At the ωB97M-V/SMD//B3LYP-D4 level, the splitting of ZrF₃-OZr(OH)₃ (ZrO₂ model cluster) at the Zr–O bond by H₂O₂ (its O–O bond remaining unbroken) under aqueous conditions (1 M etchant, 3 extra explicit solvent waters, competing path to the lowest found, bond from metal to incoming group forms first) (remark: this method missed its lab check; the metal has fewer neighbors than in many solids, so may react far more easily than its film; the metal may hold too few waters; ωB97M-V's barriers on metals are below measured ones; forms with a further bridge, which can be much lower, were left out) shows a ΔG‡ at 25 °C (maximum rise in G from the reactants or any prior minimum) of 59.8 kJ mol⁻¹. At the GGA-PBEsol level, the band of the C-H stretch of CH3 bonded to Si (the higher in wavenumber of 2 such; one mode per cell) at the reacting site after the step SiMe3* → SiMe2* + Me* (earlier: SiMe3(NMe2) dissociates at its bond to NMe2) on pristine Ru(0001) slab (in-plane cell area of 1.0 nm²) (remark: not checked against measurements; the product may have lower forms) shows an absolute IR intensity A per cell (E-field perpendicular to the surface) of 1.8 km/mol. According to r2SCAN with semicore states, an O atom (bonded to 1 In and 2 Ga at 1.82 to 2.13 Å) in amorphous In-Ga-Zn-O (In:Ga:Zn = 1:4:1) (melt-quench model no. 7, without defects) (remark: such values missed their lab check; a learned potential made the glass) has a ¹⁷O C_Q of 5.03 MHz. According to HSE, a Bi dopant on a Si site (Bi_Si) in orthorhombic Si₂N₂O [Cmc2₁, #36] (charge 0, spin 1/2, about C1 symmetry, nucleus: Bi with 1 O at 2.10 Å and 3 N at 2.10 to 2.12 Å, part of the defect, 2.1 Å from the atom with the most spin) (remark: the isotropic part lacks core polarization) has a ²⁰⁹Bi isotropic hyperfine parameter a of 19655 MHz and a b for ²⁰⁹Bi (A∥ = a + 2b) of 78.4 MHz. At the ωB97M-V/SMD//B3LYP-D4 with 12 explicit outer waters level, the ionization of [Co(H₃SiO₄)(H₂O)₅]²⁺ in water to H⁺ and the conjugate base [Co(H₃SiO₄)(OH)(H₂O)₄]⁺ (ligand, in any protonation state: silicate) (remark: this method missed its lab check; the method's mean absolute error on like measurements is 1.6 log units) shows a negative base-10 logarithm of the acid dissociation constant at 25 °C of 4.9 and a ΔG°_rxn(25 °C) of 28.0 kJ mol⁻¹. According to harmonic transition-state theory on rev-vdW-DF2, the reaction HF* → F* + H* on Rh(111) precovered with 11.9 F per nm² (1.01 nm² cell) (remark: this method missed its lab check on clean surfaces' barriers; the barrier may be too high, as the path starts above the reactants' lowest state; a lower path, on which other bonds change too, may exist; only an estimate, as no saddle converged) has a log10 of the reverse reaction rate per site in s⁻¹ at unit coverages and 300 °C of 11.2 and a decadic logarithm of the reactive sticking coefficient at 300 °C in the absence of blocking by the layer of -18.8. According to r2SCAN with semicore states, an O atom (bonded to 2 In and 1 Zn at 1.92 to 2.12 Å) in amorphous In-Zn-O with In:Zn = 5:1 (melt-quench model no. 5, without defects) (remark: such values missed their lab check; a learned potential made the glass) has a ¹⁷O C_Q of 3.83 MHz. At the HSE06 ΔSCF on r2SCAN+rVV10 geometries level, an O atom (in C4H10O3P; bonded to H and P; donating an H bond to O) of reacted BuPO3H2 (split into C4H10O3P (on Hf) and H (on O)) on a-HfO₂ with OH coverage of 6.7 nm⁻² (coverage 0.42 × 10¹⁴ cm⁻²) (remark: its lab check passed, but had no case like this; one small patch, and a learned potential made the glass; other products may be lower) shows an EB(O 1s) (adsorbate-free surface E_vac = 0, calibrated to one experimental line) of 536.96 eV and an O 1s BE shift from the substrate signal of 2.61 eV. According to r2SCAN on PBEsol geometries, randomly distributed substitutional I on W sites in cubic W [Im3̄m, #229] (N_defects/N_sites = 3.0/100) has an approximate W share of the projected DOS at the Fermi level of 98 % and an approximate I share of the projected DOS at the Fermi level of 2 %. At the r2SCAN with semicore states level, a Zn atom (bonded to 4 O at 1.93 to 2.11 Å) in amorphous In-Ga-Zn-O (In:Ga:Zn = 5:1:6) (melt-quench model no. 6, without defects) (remark: such values missed their lab check; a learned potential made the glass) shows a ⁶⁷Zn NMR quadrupolar coupling parameter C_Q of 31.0 MHz. According to GGA-PBEsol, layered hexagonal (held flat) AlN with Nd on 4.17% of the cation sites (stress-free, one quasi-random Al46Nd2N48 cell) (remark: the same calculation in HSE06 missed its lab check; 4f levels left out) has a calculated band gap (counting any defect levels) of 2.92 eV. According to LAK on r2SCAN geometries, a Zn atom (bonded to 5 O at 2.02 to 2.21 Å) in amorphous In-Ga-Zn oxide (In:Ga:Zn = 3:2:1) (defect-free, quenched sample 5) (remark: such values missed their lab check; a learned potential made the glass) has a ⁶⁷Zn NMR quadrupolar coupling parameter C_Q of 20.6 MHz. According to B2GP-PLYP-D3(BJ)//ωB97X-D3(BJ), the gas-phase dissociative ionization e⁻ + YH(tBu)2 → Y(tBu)2 + H⁺ + 2 e⁻ (remark: not checked against measurements) has a thermodynamic threshold (T = 0 K) of 16.58 eV. At the HSE level, a near-interface Ga dangling bond (3 × N back bonds) with OH added, SiO₂ on polar GaN faces (Ga-face GaN(0001)/SiO₂, interface no. 1, 0.7 Å on the GaN side) (remark: one site in one model; the site was built around H, so may be tight; a lower structure may be missing; the passivant also bonds to other atoms; its depth differs with its charge; not checked against measurements) shows a ΔE_pass vs. O₂ and H₂ molecules, Fermi level at the GaN midgap (exothermic < 0) of -2.72 eV and a passivation ΔE (exothermic negative) for reaction with H₂O giving off 1/2 H₂, Fermi level at gap center of GaN of -0.11 eV. At the LAK on r2SCAN geometries level, an O atom (bonded to 3 In and 1 Ga; 3.54 Å from the defect) at interstitial H (charge -1; as H on metal; nearest metals In at 1.9 Å, In at 1.9 Å, Ga at 2.6 Å, In at 3.2 Å and Ga at 3.3 Å) in amorphous In-Ga oxide (In:Ga = 2:1) (remark: such values missed their lab check; a learned potential made the glass; usually not the lowest form at this charge; includes a lasting rearrangement of the glass) shows a ¹⁷O C_Q of -2.45 MHz. At the GGA-PBEsol level, polar orthorhombic (Pca21) Hf0.5Zr0.5O2 with La on 6.25% of the cation sites and H on 3.12% of the anion sites (stress-free, one quasi-random Hf15Zr15La2O62H2 cell, single domain, axis 1 the long one and 3 along the polarization as counted from fluorite) (remark: not checked against measurements) shows an elastic stiffness coefficient c44 (Voigt notation) of 84 GPa, an elastic stiffness coefficient c55 (Voigt notation) of 80 GPa and an elastic stiffness coefficient c66 (Voigt notation) of 113 GPa. According to HISS, oxygen vacancy near the a-ZrO₂/a-Al₂O₃ interface (interface 1, depth 5.2 Å into a-Al₂O₃, first shell of 3 Al, Fermi energy at the a-ZrO₂ VBM, molecular O₂ as reference) (remark: one site in one model; not checked against measurements) has a defect formation energy in charge state +1 of 4.18 eV and a defect formation energy in charge state 0 of 7.15 eV. According to r2SCAN on HSE06 geometries, the complex formed by a C dopant on a N site and a vacancy on the N sublattice (C_N–V_N) in c-BN (charge -1, spin 1/2, about Cs symmetry, nucleus: B with 4 N at 1.55 to 1.56 Å, 2.52 Å from the atom with the most spin, mean of 2 alike) has a ¹¹B quadrupolar coupling constant CQ of -0.11 MHz and an integrated spin magnetization in the atom's Voronoi volume of 0.011 electrons. According to transition-state theory on r2SCAN+rVV10, the ligand transfer F* + SiBr4 → Br* + SiFBr3, which hands Br to a top Al atom (originally bonded to 2 O and 2 F) on fluorinated α-Al2O3(0001), with 10.2 F per nm² (1.37 nm² cell) (remark: this method missed its lab check on barriers; the starting site has a lower form) has a log10(rate/s⁻¹) per free site, from the gas at 1 Torr and 150 °C of -2.4, a log10(rate/s⁻¹) per free site, from the gas at 1 Torr and 250 °C of -1.9, a log10(rate/s⁻¹) per free site, from the gas at 1 Torr and 350 °C of -1.6, a log10(k/s⁻¹) from the adsorbed state at 150 °C of 5.5, a log10(k/s⁻¹) from the adsorbed state at 250 °C of 6.8 and a log10(k/s⁻¹) from the adsorbed state at 350 °C of 7.6. According to HSE, La on Zr's site next to interstitial H in monoclinic ZrO2 [P21/c] (charge -1, spin 1/2, about C1 symmetry, nucleus: Zr with 7 O at 2.09 to 2.27 Å, 3.32 Å from the atom with the most spin) (remark: hardly checked against measurements for such a metal; this charge is never the stable one; much of the isotropic part may be the PAW potential's error; the isotropic part is numerically unsure by about 3 MHz; the orbital term is left out, and may be large; the isotropic part lacks core polarization) has a ⁹¹Zr hyperfine interaction tensor eigenvalue closest to zero of 12.5 MHz, an A(⁹¹Zr) principal value (middle in magnitude) of 26.7 MHz and a ⁹¹Zr principal hyperfine coupling constant of largest magnitude of 29.7 MHz. According to r2SCAN+rVV10//rev-vdW-DF2, the elementary step Mo(CO)₂* → Mo(CO)* + CO* on Mo(110) at an C precoverage of 11.6 nm⁻² (in-plane cell area 1.12 nm²) (remark: this method puts whole depositions too far uphill; the surface itself rearranges; the layer rearranges into a lower form than its reference; the layer has a lower arrangement that the search missed; the search may have missed a lower arrangement of the layer; may include a further rebuilding of the surface) has a reaction energy for separately adsorbed reactants and products of 0.41 eV. At the RPBE//rev-vdW-DF2 level, the reaction Sc(Me-amd)Cp2* → Sc(Me-amd)(Cp)* + (Cp)* on Sc/Si-terminated ScSi(010) (axes c < a < b) (Me-amd: N,N'-dimethylacetamidinate) (remark: an adsorbate's ring lies on the surface, and has nearly left its metal; the top lies below the separated reactants or products) shows an activation energy from the adsorbed reactant of -0.04 eV. According to r²SCAN, an O atom (bonded to 2 In and 1 Ga; 3.39 Å from the defect) at interstitial H (charge +1; as a hydroxyl; nearest metals In at 2.6 Å, Ga at 2.7 Å, In at 2.7 Å, In at 2.9 Å and In at 3.0 Å) in amorphous In-Ga-Zn-O (In:Ga:Zn = 3:1:1) (remark: such values missed their lab check; a learned potential made the glass) has a ¹⁷O C_Q of 2.33 MHz and a quadrupolar asymmetry parameter ηQ of 0.59. At the HISS level, the F-decorated V_O near the interface between the (100) face of orthorhombic Hf₀.₅Zr₀.₅O₂ and amorphous SiO₂ (depth into orthorhombic Hf₀.₅Zr₀.₅O₂ from interface 1: 1.8 Å) (remark: one site in one model; one charge is only metastable; the same calculation in HSE06 missed its lab check) shows a trap energy above the o-Hf₀.₅Zr₀.₅O₂ valence band maximum, 0/-1 transition of 6.49 eV. According to DD-r2SCAN, the complex formed by a Mg dopant on a Si site and a vacancy on the Si sublattice (Mg_Si–V_Si) in 4H-SiC (both on k sites of Si, spin moment 1 μB in charge state -1 and 2 μB in charge state -2, metastable in charge state -2) (remark: the same atoms are lower as another defect; may be a broken-symmetry spin state; the spin is unsure; the pair isn't bound at some charges; one vibration describes it poorly; such values missed their lab check) has a Huang–Rhys factor in charge state -1, starting from the geometry of charge state -2 of 7.2, an effective phonon energy ħΩ in charge state -1, along the -1/-2 configuration coordinate of 64 meV, a Huang–Rhys factor in charge state -2, starting from the geometry of charge state -1 of 15, an effective phonon energy ħΩ in charge state -2, along the -1/-2 configuration coordinate of 43 meV, an emission FWHM at 0 K for electron capture in charge state -1 of 0.27 eV and a luminescence band width at 0 K for capture of a hole by the defect with charge -2 of 0.26 eV. According to optB86b-vdW on r2SCAN geometries, a La dopant on a Mo site (La_Mo) in hexagonal MoC [P6̄m2, #187] (rich limits from the elemental reference phases or the onset of spontaneous vacancy formation, neglecting secondary compound phases) (remark: not checked against measurements) has a solution energy of La under Mo-rich conditions, relative to bulk La of 5.86 eV and a solution energy of La under C-rich conditions, relative to bulk La of 5.41 eV. At the HSE06 on r2SCAN geometries level, an O atom (bonded to 2 In and 1 Zn; to 2 In and 2 Zn without the defect; 2.56 Å from the defect) at an O vacancy (charge +2; the missing O was bonded to 2 In and 1 Zn; nearest metals In at 2.1 Å, Zn at 2.4 Å, In at 3.0 Å, Zn at 3.0 Å and In at 3.2 Å) in amorphous In-Zn-O with In:Zn = 2:1 (remark: such values missed their lab check; a learned potential made the glass; includes a lasting rearrangement of the glass) shows a ¹⁷O C_Q of 5.79 MHz. According to HSE06-D3(BJ)//r2SCAN+rVV10 with a ωB97M-V cluster correction, the reaction Ga-O-H* + Sn(NMe2)4 → Ga-O-Sn(NMe2)3* + HNMe2 (next cycle's ligand exchange; following O-H* + GaMe3 → O-GaMe2* + CH4 and then O-GaMe2* + H2O → O-GaMe(OH)* + CH4 and then O-GaMe(OH)* + H2O → O-Ga(OH)2* + CH4; the grafted Ga is bonded to one O and one OH of the surface) on low-cristobalite SiO₂(101) carrying 4.9 single (Q³) SiOH groups per 100 Å² (in-plane supercell area of 1.63 nm²) (remark: not checked against measurements; includes a rearrangement of the surface; the starting surface has a lower form) has an E_ads before reaction (negative = bound) of -2.02 eV. According to rev-vdW-DF2, subsurface O_i in NiAl(100) (Al termination) (10.6 O/nm² adlayer (7 per cell), weakest-bound atom placed in its most stable position 2.15 to 4.3 Å beneath the surface, all others adsorbed) (remark: the layer reconstructs the surface, and other reconstructions may be lower; a whole plane shifted sideways, so it may depend on the slab's size; metastable, as a structure with another adatom moved lies lower) has a height h of O above the top atoms of the bare surface of -2.41 angstrom, a shortest d(O–Al) of 1.89 angstrom, a shortest d(O–Ni) of 2.10 angstrom, a shortest distance from this oxygen atom to another oxygen atom of the layer of 4.47 angstrom and a q_Bader(O) of -1.65 e. At the harmonic transition-state theory on optB88-vdW//rev-vdW-DF2 level, the elementary step CoCl₂* → CoCl* + Cl* on the Cl-precovered (9.0 per nm²) Si-terminated CoSi₂(111) surface (in-plane cell area 1.12 nm²) (remark: the same calculation in rev-vdW-DF2 missed its lab check on clean surfaces' barriers; the surface itself rearranges; the layer rearranges into a higher form than its reference, and a lower one may exist; an adsorbed state may be short-lived; the saddle has no imaginary mode on a rigid slab; may include a further rebuilding of the surface; the saddle is mainly another motion than the bond's breaking) shows a log10 of the forward rate constant in s⁻¹ at 200 °C of 3.7, a log10 of the forward rate constant in s⁻¹ at 300 °C of 5.2 and a log10 of the forward rate constant in s⁻¹ at 400 °C of 6.3. According to r2SCAN+rVV10, the band of the bend of OH bonded to Si (mixed with the Si-O stretch of OH bonded to Si; motion of the slab's own bonds; one mode per cell) at the reacting site after the step O-H* + O-MoO2Cl* → (O)2MoO2* + HCl (earlier: MoO2Cl2 binds at O-H and loses Cl as HCl) on fully passivated Si(100)-2×1 with one OH on each dimer atom along one side of the row and one H on each along the other (in-plane cell area of 1.2 nm²) (remark: the product may have lower forms) has a proportion of the band due to the named motion of 63 %. According to PBEsol with a finer k-mesh on r2SCAN+rVV10 geometries, a ferroelectric o-phase (Pca21) Hf₀.₅Zr₀.₅O₂ (001) layer between two grounded Mo (110) contacts (film 8 cation planes thick, ordered alloying, bcc Mo at the film's in-plane lattice constant, sharp monodomain, cubic fluorite reference for P, W monolayer substituting the top electrode's film-side first plane) (remark: not checked against measurements) has an energy difference between the two polarisation directions (upward minus downward) of -0.20 J m⁻².